{"compound": "NbW2MoSi8", "space_group": "No. 65", "system": "-1.5% biaxial strain in the (100) plane", "method": "DFT (PBEsol)", "strain energy per atom [meV per atom]": 11.37, "average in-plane stress (σ_xx + σ_yy)/2 (tensile > 0) [GPa]": -9.112}
{"compound": "FeAs4", "space_group": "No. 15", "system": "+4.5% biaxial strain in the (100) plane, other dimensions held", "method": "SevenNet-l3i5 (machine-learned potential)", "strain energy per atom [meV per atom]": 48.51, "average in-plane stress (σ_xx + σ_yy)/2 (tensile > 0) [GPa]": 8.164}
{"compound": "ordered Cd0.5Zn0.5S0.75Se0.25", "space_group": "No. 160", "system": "+3% uniaxial strain along [0001], other dimensions held", "method": "DFT (PBEsol)", "strain energy per atom [meV per atom]": 6.930, "uniaxial stress (tension positive) [GPa]": 3.487}
{"compound": "Cu7Al", "space_group": "No. 166", "system": "-2.4% biaxial strain in the (11-20) plane, other dimensions held", "method": "GFN1-xTB (tight binding)", "strain energy per atom [meV per atom]": 6.666, "average in-plane stress (σ_xx + σ_yy)/2 (tensile > 0) [GPa]": -3.366}